HSE06 run on CsYMnI6 (P312, No. 149) finished: calculated smallest direct band-gap energy Eg,dir = 3.87 eV, calculated energy gap including spin-orbit interaction = 3.64 eV
r2SCAN+SOC run on TaNbFe2Sb2 (Pm, No. 6) finished: valence-band spin splitting = 0.00 meV, k-linear spin-splitting coefficient of the valence band = 0.08 eV Å, spin-splitting energy ΔE (CB) = 0.00 meV